Cs2Sn(NH2)6 in P-3, missing N atom by DD-RSH-CAM => transition level ε(1+/0) measured from the VBM 4.52 eV, transition level ε(1+/0) measured down from the CBM 1.45 eV, transition level ε(0/1−) measured from the VBM 4.69 eV, transition level ε(0/1−) measured down from the CBM 1.28 eV
C18H20Cu2I2N2O4S2 in P-1 by r²SCAN+rVV10 => average volume per atom 10.7 Å³/atom